| compound | symmetry | case | functional | result |
|---|---|---|---|---|
| CaLaS₂ | - | slab cut parallel to the (110) plane, approximately 12 Å thick, {100} in cubic notation, with magnesium replacing the outermost calcium | PBEsol | average nearest-neighbor distance 2.739 Å; thickness between the outermost atoms 8.708 Å; minimum distance d_min from a substitution site to any atom in the rest of the slab 2.530 Å |
| trigonal Rb₂NaRhBr₆(101̄0) slab | P3̄m1 | 12.7 Å thick layer | r2SCAN | conduction band minimum below the vacuum level 3.71 eV |
| monoclinic SnGeO₃ | P2₁/c | free-standing 2D crystal, 1 layer thick | LDA | conduction band minimum below the vacuum level 3.70 eV |
| tetragonal MgHf₃Pd₄ | P4/mmm | - | r2SCAN | D(E) averaged from about 0.4 eV below to about 0.4 eV above EF 0.744 states/eV per atom |